Calculated properties

Within DFT (r2SCAN), MgIrPdZn (F-43m) is found to have a calculated E_g of 0.0 eV.
Rb3TlCu2F9 (P-3m1, No. 164) was studied in hybrid DFT (HSE06), where its calculated E_g equals 0.0 eV.